Zr3AgZn2 (P4/mmm)
functional: r2SCAN
lowest zone-center optical phonon frequency (negative if imaginary): 80.56 cm^-1

BSi2P (No. 122)
functional: PET-OMAD-S (machine-learned potential)
lowest zone-center optical phonon frequency (negative if imaginary): 196.4 cm^-1

BaCaAuAs (barium calcium gold arsenide) (No. 216)
functional: WC
lowest zone-center optical phonon frequency (negative if imaginary): 63.98 cm^-1

MoPt5 (Cmmm), on the lattice of FePt5
functional: PBEsol
lowest zone-center optical phonon frequency (negative if imaginary): 106.6 cm^-1

RaCd2Sb2 (P-3m1), at 4 GPa
functional: HSE06
lowest zone-center optical phonon frequency (negative if imaginary): 44.88 cm^-1

Sn4Te4SeS (P2/m)
functional: r2SCAN+rVV10
lowest zone-center optical phonon frequency (negative if imaginary): 34.74 cm^-1

In4P3Sb (Amm2)
functional: r2SCAN
lowest zone-center optical phonon frequency (negative if imaginary): 37.56 cm^-1

NiSi2 (nickel silicide) (No. 225), +6.75% shear strain between [110] and [001]
functional: LDA
lowest zone-center optical phonon frequency (negative if imaginary): 284.5 cm^-1

Be2Sn2P3Bi (No. 5)
functional: PBEsol
lowest zone-center optical phonon frequency (negative if imaginary): 70.07 cm^-1

C38-type MnAlGe, -2% biaxial strain in the (110) plane
functional: MACE-MPA-0 (machine-learned potential)
lowest zone-center optical phonon frequency (negative if imaginary): 126.8 cm^-1

LiN3 (lithium nitride) (No. 140)
functional: r2SCAN
remark: doubtful: two programs disagree under PBEsol
lowest zone-center optical phonon frequency (negative if imaginary): -122.5 cm^-1

BaZrSb2O8 (No. 164), on the lattice of BaZrP2O8
functional: PBEsol0
lowest zone-center optical phonon frequency (negative if imaginary): -210.7 cm^-1